At the PET-OMat-S (machine-learned potential) level, YSc2Rh3Ni6 (C2/m) shows a bulk modulus of 142 GPa. At the SG4 level, WCu4 (I4/mmm) shows a density of states within about 0.2 eV of the Fermi level of 0.412 states/eV per atom. According to vdW-DF3-opt2, L21 TiCu2Al (remark: without LO-TO splitting) has a highest zone-center phonon of 289 cm⁻¹. According to r2SCAN+SOC, TiWC (I4_1md) has a volume of 12.5 Å³ per atom.